Calculated properties

GGA-PBE predicts that a neutral Si-on-N antisite in willemite-II Si3N4 (space group I-43d) (28-atom cell, Si-rich) (remark: doubtful: it includes the strain energy of another functional's geometry) has a defect formation energy of 6.13 eV.